Computed values

compound	symmetry	system	theory	result
cubic CMgTi₃	Pm3̄m	Pb(Mg), 1/7 substitution	r²SCAN	DOS within ~0.4 eV of E_F 0.586 states/eV per atom
hexagonal CuGaZr	P6̄m2	-	GGA-PBEsol	formation energy per atom -0.50 eV per atom